With r²SCAN, we obtain for ordered BeGe₀.₅Si₀.₅P₂ (I-4, no. 82) a bulk over shear modulus of 1.30, a longitudinal sound speed of 8.10 km/s, a transverse sound speed of 4.99 km/s, a mean sound speed of 5.51 km/s, a Debye temperature of 637 K and a minimum lattice thermal conductivity of 1.5 W/(m K).
Calculations on BaFeGaAl₂ (P4/mmm, no. 123) with r²SCAN (remark: metallic, and in good metals electrons carry most of the heat) yield a bulk over shear modulus of 1.16, a longitudinal sound speed of 5.05 km/s, a transverse sound speed of 3.20 km/s, a mean sound speed of 3.52 km/s, a Debye temperature of 379 K and a minimum lattice thermal conductivity of 0.83 W/(m K).